Ag substituting for Zn in Mg5Zn (Pmmm) (1 in 12) was studied in optB88-vdW, where its near-Fermi-level density of states (DOS, window half-width ≈ 0.4 eV) equals 0.361 states/eV per atom.
Within rVV10, OsTlOCl4 (C2/m) is found to have a formation enthalpy of -0.98 eV atom⁻¹.